Formula  Space group  System  Method  Result
B3N2P  I-4m2  -  PET-OMat-S (machine-learned potential)  lowest optical phonon frequency at Γ (imaginary shown as negative) 315.8 cm-1; orientation-averaged phonon thermal conductivity at room temperature 152.0 W/m-K; basal-plane (⊥ c) lattice thermal conductivity at room temperature 175.4 W/m-K; κ_ph ∥ c at room temperature 105.2 W/m-K; directionally averaged lattice thermal conductivity at room temperature without isotope scattering 166.1 W/m-K
rhombohedral calcium platinum antimonide (Ca2Pt3Sb)  R-3m  -  DFT (PBEsol)  volume per atom 19.5 Å3/atom
orthorhombic PtPd3 intermetallic  Cmmm  -  OFR2  N(E) within ~0.2 eV of E_F 1.978 states/eV per atom; Fermi velocity averaged over the Fermi surface 2.709 10⁵ m/s
delafossite YCuO2  R-3m  +1% uniaxial deformation along [11-20]  HSE06 hybrid DFT  calculated smallest direct gap 4.000 eV